| Crystal | Space group | System | Functional | Remark | Result | experimental value |
|---|---|---|---|---|---|---|
| PdNi3Ge2Si2 | Pm, No. 6 | - | DFT-r2SCAN | - | density of states within about 0.2 eV of the Fermi level 0.274 states/eV per atom | - |
| KFeCl3 | Pnma, No. 62 | ε_biax = -0.75% in the (010) plane | MACE-MPA-0 (machine-learned potential) | - | energy relative to the unstrained cell 0.352 meV/atom; mean in-plane stress, positive in tension -0.302 GPa | - |
| NaSnN | P63mc, No. 186 | -3% [0001] uniaxial strain, lateral dimensions fixed | GW (G0W0 from PBE) | - | calculated band gap 1.72 eV | - |
| CsSrWNbO6 | F-43m, No. 216 | - | TPSS | - | density of states within about 0.2 eV of the Fermi level 0.244 states/eV per atom | - |
| BaSrRu2O6 | P4/mmm, No. 123 | - | WC | - | magnetic moment 0.37 μB per atom | - |
| YAgO2 | P-6m2, No. 187 | starting from the P-6m2 structure | WC | - | volume 15.7 Å³ per atom | - |
| Al3As2Sb | P3m1, No. 156 | -4.5% biaxial strain in (11-20), no Poisson relaxation | PBE+D3 | - | energy relative to the unstrained cell 53.33 meV/atom; mean in-plane stress, positive in tension -8.173 GPa | - |
| mu-Nb7Co6 | - | - | PET-MAD-S 1.6 (machine-learned potential) | - | volume 14.2 Å³ per atom | - |
| WMoO6 | P21, No. 4 | ε_biax = +0.8% in the (001) plane | DFT-PBEsol | - | energy relative to the unstrained cell 0.827 meV/atom; mean in-plane stress, positive in tension 1.079 GPa | - |
| KScZr2O6 | Amm2 | - | DFT-PBEsol | - | formation energy -3.12 eV per atom | - |
| TiSi3O8 | P3 | - | SevenNet-l3i5 (machine-learned potential) | - | volume 18.0 Å³ per atom | - |
| WS2 | - | sheet, -2% biaxial strain in its plane | Stillinger-Weber (force field) | without LO-TO splitting | highest zone-center phonon 486 cm⁻¹ | - |
| TlNbSe2Te2 | P-6m2, No. 187 | - | r2SCAN+D3(BJ) | - | volume 25.7 Å³ per atom | - |
| fluorite-type CoSi2 | Fm-3m | - | DFT (LDA) | - | elastic constant C44 96.24 GPa | C44 = 84 GPa (single crystal, 298 K, ultrasonic) |
| InAlSe3 | P63/mmc, No. 194 | - | DFT (LDA) | - | formation energy -0.56 eV per atom | - |
| Ga4TeSeS2 | Pm, No. 6 | - | DFT (LDA) | without LO-TO splitting | highest zone-center phonon 372 cm⁻¹ | - |
| Ti4CN3 | Cmmm, No. 65 | ε_biax = +1.6% in the (010) plane | PET-OMat-S (machine-learned potential) | - | volume 10.0 Å³ per atom | - |
| MnS | Cmc21 | +1.5% uniaxial strain along [100], other dimensions held | DFT-PBEsol | - | magnetic moment 0.00 μB per atom | - |
| gamma-lithium orthovanadate | - | uniaxially strained by +1.5% along [001] | PET-OMAD-S+D3(BJ) (machine-learned potential) | - | energy relative to the unstrained cell 0.395 meV/atom; uniaxial stress, positive in tension 0.783 GPa | - |
| chalcopyrite AgAlSe2 | I-42d | +1.5% biaxial strain in the (110) plane | PBE+D3(BJ) | - | lowest optical phonon at the zone centre (negative if imaginary) 22.19 cm⁻¹ | - |
| alpha-TeVO4 | P21/c, No. 14 | +4.5% [100] uniaxial strain, lateral dimensions fixed | DFT-PBE | - | magnetic moment 0.17 μB per atom | - |
| Mg2STe | P3m1, No. 156 | ε_biax = -1% in the (0001) plane | DFT-PBEsol | - | calculated band gap 1.46 eV | - |
| Sn3Ge5S3Se5 | - | 2D sheet | optB88-vdW | - | hole mass (harmonic mean over directions) 0.391 m_e | - |
| t-barium tetrafluorostannate | - | - | DFT (LDA) | - | calculated smallest direct gap 3.494 eV | - |